DFT results

- orthorhombic K4NaAlO4 (#50): hybrid DFT (HSE06) computed smallest direct band-gap energy E_g,dir 3.91 eV
- tetragonal lanthanum oxychloride (#129): hybrid DFT (HSE06) computed E_gap 5.70 eV
- monoclinic In4TiGe3O14 (#11): hybrid DFT (HSE06) computed E_gap 3.26 eV
- orthorhombic uranyl bromide (#64): r2SCAN+rVV10 V/N 27.4 Å³ per atom
- ZrO2: monoclinic ZrO2 with 2 Al and 1 Cl added, and 2 Zr removed, in charge state −1, structure fc7af0: PBEsol total energy change from the initial state 0.32 eV
- cubic Ag3TaS4 (#215): DFT (r2SCAN) ρ 5.57 g/cm³, formation energy ΔE_cp relative to the most competing phases 27 meV/atom, cohesive energy 4.10 eV/atom
- Zr2Ir (I4/mmm), (103) surface: DFT (PBE) specific surface energy 1.55 J m-2
- Sn-doped HfO2 (isolated dopant, Δμ(O) = −3 eV): hybrid DFT (HSE06) thermal ionisation energy of the first trapped electron 0.812 eV, optical trap depth of the first electron 2.05 eV, effective correlation energy U -0.352 eV, E_binding 0.000 eV
- BaOs2B2 (I4/mmm), (001) surface, another cut: DFT (r2SCAN) specific surface energy 1.14 J m-2
- hexagonal LaCuSn (#187): DFT (r2SCAN) ρ 7.01 g/cm³, cohesive energy 4.33 eV/atom, DOS(E_F) 0.615 per eV per atom
- Ti2Hg4N (P-3m1), (0001) surface: DFT (r2SCAN) workfunction 4.44 eV
- tetragonal strontium fluoroberyllate (#141): r2SCAN, with faces that a learned potential relaxed and DFT didn't E_form of a 5 nm particle from MLFF-relaxed slabs not re-relaxed in DFT -3.833 eV/atom